{"formula": "otherwise H-covered Ge(111)", "case": "reaction F* + H* → HF(g) (recombinative desorption) at two neighbouring top atoms (Ge-F and Ge-H), 1.25 nm² cell", "xc": "HSE06-D3(BJ)//r2SCAN+rVV10", "remark": "r2SCAN+rVV10 missed its lab check on barriers", "barrier height [eV]": 1.96, "reverse activation barrier measured from the adsorbed final state [eV]": 0.40, "overall kinetic barrier for reaction and desorption (largest cumulative climb between any state and a later one) [eV]": 1.96}
{"formula": "amorphous SiO2 with 1.4 free OH per nm²", "case": "ligand transfer O* + GeF4 → O-GeF3* + F*, which hands F to a top Si atom (originally bonded to 4 O), 1.45 nm^2 surface supercell", "xc": "ωB97M-V//r2SCAN+rVV10 with a CCSD(T) cluster correction", "remark": "not checked against measurements; a higher saddle may lie on the way; one patch of a glass that a learned potential made; the saddle covers only a later part of the step; the site is in a strained three-membered ring; the surface is metastable, as it has a lower form", "ΔE‡ relative to the adsorbed state [eV]": 0.66, "TS energy relative to separated reactants [eV]": 0.13, "Ea,overall (largest rise from any state to a later one) [eV]": 0.66}
{"formula": "ScF3(100) at its fivefold site", "case": "ligand transfer F* + BCl3 → Cl* + BFCl2, which hands Cl to a top Sc atom (originally bonded to 5 F; already with 2 Cl in place of as many F), 1.62 nm² cell", "xc": "r2SCAN+rVV10", "remark": "this method missed its lab check on barriers; a higher saddle may lie on the way; other bonds change too; the saddle covers only a later part of the step", "ΔE‡ relative to the adsorbed state [eV]": 0.25, "TS energy relative to separated reactants [eV]": -1.06, "overall barrier height with desorption, max(Ej − Ei) for state j after state i [eV]": 1.32}
{"formula": "W(110) clean surface", "case": "reaction Cl* + AlMe2* → AlMe2Cl (ligand's removal by a reducing agent's fragment; following AlMe2Cl → AlMe2* + Cl*; the grafted Al is bonded to four W of the surface), periodic surface cell, 1.13 nm²", "xc": "r2SCAN+rVV10", "remark": "not checked against measurements; the starting surface has a lower form", "barrier height [eV]": 0.45, "overall kinetic barrier for reaction and desorption (largest cumulative climb between any state and a later one) [eV]": 2.79}
{"formula": "m-WO3(001), clean surface", "case": "etch step *W + *OH + HF(g) → *W-F + H2O(g) (HF turning OH into H2O; once the site has reacted with 1 HF), 1.08 nm^2 surface supercell", "xc": "rev-vdW-DF2//r2SCAN+rVV10", "remark": "not checked against measurements; the barrier may be largely the molecule's release from another site", "ΔE‡ relative to the adsorbed state [eV]": 0.04, "TS energy relative to separated reactants [eV]": -0.70, "reverse reaction barrier with the products still adsorbed [eV]": 0.08}
{"formula": "InN(0001)-2×2, N adatom structure, H-covered", "case": "reaction SiH4(g) + H* → SiH3* + H2(g) (exchange with a surface group; the molecule's Si atom gives one of its own H atoms to the leaving group, and takes the surface's) at a surface N adatom, periodic surface cell, 1.30 nm²", "xc": "HSE06-D3(BJ)//r2SCAN+rVV10", "remark": "not checked against measurements; a higher saddle may lie on the way", "activation energy from an intermediate [eV]": 3.79, "transition state energy with respect to the isolated reactants [eV]": 2.12, "reverse activation barrier measured from the adsorbed final state [eV]": 2.70}
{"formula": "GaAs(110) (clean surface)", "case": "etch step CH3Cl(g) → CH3 (on 1 As) + Cl (on 1 Ga) (CH3Cl breaking its C-Cl bond), supercell cross-section 1.35 nm²", "xc": "rev-vdW-DF2//r2SCAN+rVV10", "remark": "not checked against measurements", "intrinsic activation barrier (referenced to the adsorbed reactants) [eV]": 0.61, "barrier height relative to the separated reactants [eV]": 0.17, "Ea,rev [eV]": 1.50, "overall activation barrier ΔE‡ (largest uphill difference between any state and a subsequent one) [eV]": 0.61}
{"formula": "clean InSb(110)", "case": "reaction AsH2C(CH3)3(g) → AsHC(CH3)3* + H* (dissociative adsorption; AsHC(CH3)3 goes to the In atom and H to the Sb atom) at two bonded surface atoms (bare In and bare Sb), 1.80 nm² cell", "xc": "HSE06-D3(BJ)//r2SCAN+rVV10", "remark": "r2SCAN+rVV10 missed its lab check on barriers", "transition-state energy relative to the adsorbed state [eV]": 1.41, "transition state energy with respect to the isolated reactants [eV]": 0.26, "Ea,rev [eV]": 1.06}
{"formula": "otherwise H-covered Si(110)", "case": "reaction AsH2* + H* → AsH* + H2(g) (elimination from an adsorbed fragment; the group's H leaves with the other site's H) at two bonded surface atoms (Ge-AsH2 and Ge-H), 1.25 nm² cell", "xc": "RPBE//r2SCAN+rVV10", "remark": "not checked against measurements", "activation energy Ea [eV]": 1.60, "overall kinetic barrier (largest E_later − E_earlier over all pairs of states, counting desorption) [eV]": 1.60}
{"formula": "hydroxylated monoclinic HfO2(-111), with 2.3 terminal OH and 2.3 bridging OH per nm²", "case": "reaction O-H* + NbCl5 → O-NbCl4* + HCl (first ligand exchange), 1.31 nm² cell", "xc": "HSE06-D3(BJ)//r2SCAN+rVV10", "remark": "r2SCAN+rVV10 missed its lab check on barriers; other bonds change too; the saddle covers only part of the step", "transition-state energy above the adsorbed reactants [eV]": 0.87, "ETS relative to the separated reactants [eV]": -2.46, "backward barrier from an intermediate [eV]": 0.32}
{"formula": "(111) surface of CdF2", "case": "ligand transfer F* + SiHCl(CH3)2 → Cl* + SiHF(CH3)2, which hands Cl to a top Cd atom (originally bonded to 7 F), 1.50 nm^2 surface supercell", "xc": "rev-vdW-DF2//r2SCAN+rVV10", "remark": "r2SCAN+rVV10 missed its lab check on barriers", "ΔE‡ relative to the adsorbed state [eV]": 0.27, "TS energy relative to separated reactants [eV]": -0.14, "reverse reaction barrier with the products still adsorbed [eV]": 1.26}
{"formula": "β-Si3N4(0001) with respective NH2 and NH surface densities of 6.0 and 6.0 nm⁻²", "case": "reaction N-Ta(NMe2)4* + NH3 + NH3 → N-Ta(NH2)(NMe2)3* + HNMe2 + NH3 (co-reactant's ligand exchange; following N-H* + Ta(NMe2)5 → N-Ta(NMe2)4* + HNMe2; the grafted Ta is bonded to one NH of the surface), slab area 1.50 nm² per cell", "xc": "HSE06-D3(BJ)//r2SCAN+rVV10 with a ωB97M-V cluster correction", "remark": "r2SCAN+rVV10 missed its lab check on barriers", "transition-state energy above the adsorbed reactants [eV]": 0.98, "ETS relative to the separated reactants [eV]": 0.55, "E(TS) − E(adsorbed products) [eV]": 1.31, "overall kinetic barrier (largest E_later − E_earlier over all pairs of states, counting desorption) [eV]": 0.98}
{"formula": "pristine wurtzite ZnO(10-10)", "case": "ligand transfer O* + WOF4 → O-WOF3* + F*, which hands F to a top Zn atom (originally bonded to 3 O), 1.34 nm^2 surface supercell", "xc": "ωB97M-V//r2SCAN+rVV10", "remark": "not checked against measurements; a higher saddle may lie on the way", "ΔE‡ relative to the adsorbed state [eV]": 0.52, "TS energy relative to separated reactants [eV]": -2.05, "reverse reaction barrier [eV]": 0.22}
{"formula": "GaN(0001) at θ(Cl) = 0.75 ML with respect to top-layer Ga", "case": "ligand transfer Cl* + HCOOH → HCOO* + HCl, which hands HCOO to a top Ga atom (originally bonded to 3 N and 2 Cl), 1.05 nm^2 surface supercell", "xc": "r2SCAN+rVV10", "remark": "this method missed its lab check on barriers; a higher saddle may lie on the way; the polar slab has an unscreened field", "ΔE‡ relative to the adsorbed state [eV]": 1.29, "TS energy relative to separated reactants [eV]": 0.48}
{"formula": "H/Si(100)-(2×1) with one H at each end of every dimer", "case": "reaction Si-H* + AlMe3 → Si-Me* + AlHMe2 (ligand's swap with surface hydrogen), slab area 1.18 nm² per cell", "xc": "r2SCAN+rVV10", "remark": "not checked against measurements", "transition-state energy above the adsorbed reactants [eV]": 0.91, "ETS relative to the separated reactants [eV]": 0.41, "E(TS) − E(adsorbed products) [eV]": 0.90, "overall kinetic barrier (largest E_later − E_earlier over all pairs of states, counting desorption) [eV]": 0.91}
{"formula": "ZnF2(110) with one added ZnF2 unit", "case": "ligand transfer F* + SiCl4 → Cl* + SiFCl3, which hands Cl to the added Zn atom (originally bonded to 5 F), 1.65 nm^2 surface supercell", "xc": "RPBE//r2SCAN+rVV10", "remark": "r2SCAN+rVV10 missed its lab check on barriers; a barrierless path may exist", "ΔE‡ relative to the adsorbed state [eV]": 0.03, "TS energy relative to separated reactants [eV]": 0.42, "reverse reaction barrier with the products still adsorbed [eV]": 1.06}